Calculations on hexagonal CdTe (ion: Cd, by: vacancy, directions: 1) with a search for hops corrected in HSE06 (with a learned potential, which alone relaxed some or all structures) yield a migration barrier for Cd by vacancies along the easiest path, by HSE06 of 1.02 eV.